First-principles data

optPBE-vdW gives antiperovskite Ca3SnO (No. 221) a min. optical phonon freq. at Γ (imag. as negative) of 110.3 cm^-1.